Simulation summary

revPBE+D3(BJ) predicts that a freestanding sheet of monoclinic ordered In0.75Ga0.25Se in Pm (2-layer-thick film) has a calculated band gap Eg of 1.13 eV. PBE gives the cubic GeNiSi (110) surface in F-43m (film 7.8 angstroms in thickness) a vacuum work function of 4.50 eV. HSE06@PBE gives the orthorhombic TeO3 (100) surface in Pnma (film 13.2 angstroms in thickness) an E_vac − E_CBM of 8.67 eV. rev-vdW-DF2 predicts that a sheet of α-TiCl3 in R-3 (2 layers) has a maximum site-projected spin moment of 0.834 μ_B.